Simulation summary

Task: estimate the DFT (r2SCAN) result for the vanadium indium silicide V6InSi in Pm-3, cubic.
Answer: volume-normalized absorption cross section of a small nanosphere in water (400–700 nm) 11 μm²/μm³ and volume-normalized absorption cross section of a small nanosphere in water (700–1350 nm) 4.1 μm²/μm³

Q: What does DFT (r2SCAN) give for the lanthanum palladium aluminum germanide La2Pd3AlGe4 in P-4m2, tetragonal?
A: The volume-normalized absorption cross section of a small nanosphere in water (400–700 nm) is 15 μm²/μm³ and the volume-normalized absorption cross section of a small nanosphere in water (700–1350 nm) is 7.5 μm²/μm³.

Q: What does r2SCAN+U give for the silver nickel gold oxide AgNi2AuO4 in P-6m2, hexagonal?
A: The volume-normalized absorption cross section of a small nanosphere in water (400–700 nm) is 14 μm²/μm³ and the volume-normalized absorption cross section of a small nanosphere in water (700–1350 nm) is 20 μm²/μm³.

Task: estimate the DFT (r2SCAN) result for the La-Y-Au compound La3YAu2 in Pmc21, orthorhombic.
Answer: volume-normalized absorption cross section of a small nanosphere in water (400–700 nm) 21 μm²/μm³ and volume-normalized absorption cross section of a small nanosphere in water (700–1350 nm) 4.5 μm²/μm³